C6H12N2NiO6 [#4], (001)-oriented surface, H-terminated, with OH2 (out of CONH3), C (out of CH), COH, H (out of CH), CNH (out of CONH3) and O beneath
functional: r2SCAN+U+rVV10
calculated E_g,surf: 3.00 eV